Calculations on InGa4Bi5 (space group I-4m2) with DFT-PBEsol (remark: without LO-TO splitting) yield a highest zone-center phonon frequency of 184 cm⁻¹.
With PET-OMat-S (machine-learned potential), we obtain for orthorhombic Mn5Si (space group Cmmm, no. 65) (pressurized to 2 GPa) (remark: without LO-TO splitting) a highest zone-center phonon frequency of 375 cm⁻¹.